DFT results

| formula | symmetry | case | method | remark | defect formation enthalpy ΔH$_{f}$ [eV] |
|---|---|---|---|---|---|
| MgY$_{3}$Sc$_{3}$Se$_{8}$ | R$\bar{3}$m | neutral Se vacancy (6-fold site), supercell size: 30 atoms, reference: pure elements | PET-OMat-S (machine-learned potential) | - | 4.05 |
| Hg$_{4}$SSe$_{2}$Te | P1 | neutral Se vacancy (site 1 of 2), supercell size: 32 atoms, reference: pure elements | r2SCAN+D3(BJ)-ATM | - | 1.29 |
| Ba2AgAuAs2 | P-6m2 | neutral Ag vacancy, 24-atom cell, from the pure elements | DFT-HSE06 | doubtful: it includes the strain energy of another functional's geometry | 0.85 |
| Y$_{5}$Ga$_{2}$Sn | Fmmm | neutral Y vacancy (3-fold site), supercell size: 32 atoms, reference: pure elements | DFT-PBEsol | doubtful: it relaxed to a cell whose proportions differ from the given one's by over 8% | 2.26 |
| B2BaBe2F2O6Zn | P-3 | neutral F monovacancy, 42-site supercell, all Δμ = 0 relative to the elemental phases | optPBE-vdW | doubtful: it includes the strain energy of another functional's geometry | 6.75 |
| Ru$_{6}$ZnSi$_{5}$ | C2/m | neutral Si vacancy (site 2 of 3), supercell size: 24 atoms, reference: pure elements | DFT-HSE06 | doubtful: it includes the strain energy of another functional's geometry | 3.68 |
| Sr$_{2}$MgAu$_{4}$Ge$_{3}$ | P$\bar{4}$m2 | neutral antisite Mg on the Au sublattice (site 3 of 3), supercell size: 30 atoms, reference: pure elements | DFT-PBEsol | - | 1.39 |
| MgZn$_{3}$SeTe$_{3}$ | Cm | neutral Te vacancy (next to 4 Zn), supercell size: 32 atoms, reference: pure elements | DFT-HSE06 | doubtful: it includes the strain energy of another functional's geometry | 3.43 |
| SrAg$_{3}$Ga$_{9}$ | P$\bar{1}$ | neutral Ga vacancy (10-fold site), supercell size: 26 atoms, reference: pure elements | PET-OMat-S (machine-learned potential) | - | -0.11 |
| Hf$_{4}$GeC$_{2}$S | P$\bar{6}$m2 | neutral Hf vacancy (site 2 of 2), supercell size: 32 atoms, reference: pure elements | PET-OMAD-S (machine-learned potential) | - | 4.79 |
| Y$_{4}$AuGaO | P2$_{1}$/m | neutral antisite Ga on the Y sublattice (next to 1 O), supercell size: 28 atoms, reference: pure elements | DFT-r2SCAN | - | 1.34 |
| RhPdCu$_{6}$ | P4/mmm | neutral Pd vacancy, supercell size: 32 atoms, reference: pure elements | SG4 | doubtful: it includes the strain energy of another functional's geometry | 2.02 |
| Mg$_{4}$Pt$_{2}$GaSi | P$\bar{6}$m2 | neutral antisite Ga on the Mg sublattice (next to 3 Ga, 4 Mg and 4 Pt), supercell size: 32 atoms, reference: pure elements | DFT-r2SCAN | - | 0.56 |
| Hf6TiN7 | R-3 | neutral Ti-on-Hf antisite, 28-atom cell, from the pure elements | DFT-HSE06 | doubtful: it includes the strain energy of another functional's geometry | 0.01 |
| TaCuGaAl | Pmmm | neutral antisite Ga on the Cu sublattice, supercell size: 32 atoms, reference: pure elements | DFT-PBEsol | - | 0.27 |
| MgCd$_{4}$Zn$_{3}$O$_{8}$ | P3m1 | neutral antisite Zn on the Cd sublattice (site 2 of 4), supercell size: 48 atoms, reference: pure elements | PET-OMat-S (machine-learned potential) | - | -0.98 |
| MgLa$_{2}$Cu$_{3}$Zn$_{4}$ | P$\bar{4}$m2 | neutral antisite Cu on the Zn sublattice (site 1 of 3), supercell size: 40 atoms, reference: pure elements | DFT (LDA) | doubtful: it includes the strain energy of another functional's geometry | 0.43 |
| VIr7 | Fm-3m | neutral V vacancy, 32-atom cell, Ir-rich | DFT-PBEsol | doubtful | 1.35 |
| Mg2HgZnTe4 | P3m1 | neutral Mg vacancy (site 2 of 2), 32-atom cell, from the pure elements | DFT-r2SCAN | - | 3.75 |
| Mg$_{3}$Sc$_{6}$O | R$\bar{3}$m | neutral Sc vacancy (site 2 of 2), supercell size: 40 atoms, reference: pure elements | MACE-MPA-0 (machine-learned potential) | - | 1.24 |
| Ba$_{2}$RuAlO$_{6}$ | R$\bar{3}$m | neutral antisite Ru on the Al sublattice (site 1 of 2), supercell size: 40 atoms, reference: pure elements | r2SCAN+D3(BJ) | not the ground state; doubtful: it includes the strain energy of another functional's geometry | 5.12 |
| Cd5S2SeTe2 | Cm | neutral Se-on-S antisite (site 1 of 2), 30-atom cell, from the pure elements | DFT-HSE06 | - | -0.01 |
| Ni$_{2}$Si | Pmmn | neutral antisite Ni on the Si sublattice, 36-atom host supercell, Si-rich regime | SOGGA11 | doubtful: it includes the strain energy of another functional's geometry | 2.19 |
| IrCo$_{6}$Ni | P$\bar{6}$m2 | neutral antisite Ir on the Co sublattice (site 2 of 2), supercell size: 24 atoms, reference: pure elements | DFT-r2SCAN | - | 0.12 |
| Ti$_{2}$PtNiSi$_{2}$ | R3m | neutral antisite Pt on the Ti sublattice (10-fold site), supercell size: 24 atoms, reference: pure elements | GAM | - | 2.72 |
| Ba$_{4}$PtPdBr$_{2}$ | P2/m | neutral Pd vacancy, supercell size: 32 atoms, reference: pure elements | PET-MAD-S 1.6 (machine-learned potential) | - | 1.15 |
| Sc$_{5}$Ga$_{2}$Sn | Fmmm | neutral Sn vacancy, supercell size: 32 atoms, reference: pure elements | DFT (LDA) | doubtful: it includes the strain energy of another functional's geometry | 4.00 |
| PbGe$_{3}$ | P$\bar{4}$m2 | neutral native Pb interstitial, 32-atom host supercell, Ge-rich regime | DFT-PBEsol | doubtful: the cells may differ in a second way, such as a distortion that only some of them made, so their differences needn't come from the stated change | 0.79 |
| NbWMo$_{6}$ | P4/mmm | neutral antisite Mo on the Nb sublattice, supercell size: 32 atoms, reference: pure elements | r2SCAN+SOC | - | 0.40 |
| SrPd$_{2}$ZnGa | I$\bar{4}$m2 | neutral native Ga interstitial, supercell size: 25 atoms, reference: pure elements | MACE-MPA-0 (machine-learned potential) | - | 0.54 |
| In2Ga2PAs3 | Fmm2 | neutral In interstitial, 32-atom cell, from the pure elements | r2SCAN+D4 | doubtful: it includes the strain energy of another functional's geometry | 3.69 |
| V3Ir | Fm-3m | neutral V vacancy (next to 8 V), 32-atom cell, V-rich | r2SCAN-L | doubtful: it includes the strain energy of another functional's geometry | 1.60 |